Simulation summary

HSE06 gives v<sub>Se</sub> (q = 0) (site 2 of 5) in a sheet of NbMo<sub>4</sub>SSe<sub>9</sub> (30 atoms/cell) a DOS near E<sub>F</sub> (about ±0.4 eV) of 0.292 states/eV per atom.